Simulation summary

Compound; Space group; System; Functional; Remark; Result
LaNi2In (100) surface; #51; terminated by a half layer of Ni, with LaNiIn beneath; DFT-r2SCAN; -; surface relaxation Δz of the outer Ni atoms (relative to the slab center, outward positive) -0.52 Å
CaGa2As2O7 (0001) surface; #155; terminated by a half layer of Ca, with 3 O beneath, from the bulk band edges; DFT-HSE06; -; electron affinity 0.24 eV
CrTaS4; #10; -; r2SCAN+rVV10; -; "E_exfol 19.3 meV/Å^2; E_exf 65 meV/atom; exfoliation energy relative to a lower-energy bulk stacking 21.1 meV/Å^2"
KLi2BO3 (100) surface; #62; K-terminated, with O beneath, from the bulk band edges; DFT-HSE06; -; ionisation energy 5.59 eV
Cu2ScInO4; #164; vacancy on the scandium sublattice, growth conditions most conducive to defect formation; r2SCAN with HSE06 band edges; further charges may be stable; midgap formation energy 3.96 eV
DyZn12 (100) surface; #139; terminated by a half layer of Zn, with Zn and 4 Zn beneath; DFT-r2SCAN; -; vacuum work function 4.41 eV
Na2PbI4; #65; vacancy on the iodine sublattice, on the 4g position, fractional coordinates 0.24, 0, 0; r2SCAN+rVV10 with HSE06 band edges; further charges may be stable; photoluminescence linewidth at 300 K for recombination of a valence-band hole with the defect in charge state 0 0.52 eV
Be0.875Zn0.125SiN2; #33; random substitutional alloy; DFT-r2SCAN; -; "mixing enthalpy ΔH_mix 20.1 meV/atom; regular-solution coefficient of the mixing energy 0.735 eV per shared site; theoretical density 3.49 g cm⁻³; (V − V_Vegard)/V_Vegard 0.3 %"